We ran PBEsol ΔSCF on r2SCAN+rVV10 geometries on a surface Ru atom (bonded to 6 Al and 4 Ru, and to Si and Cl of the adsorbate; 0.2 Å above the adsorbate-free surface's top heavy atom; one of 2 alike) beside reacted Si2Cl6 (split into Cl3Si2 (on Ru) and 3 × Cl (on Al and Ru)) on bare RuAl(110) (coverage 1.00 per nm²) (remark: its lab check passed, but had no case like this; other products may be lower) and found that its core-level Ru 3d5/2 binding-energy shift (relative to the substrate's own line) is 0.35 eV.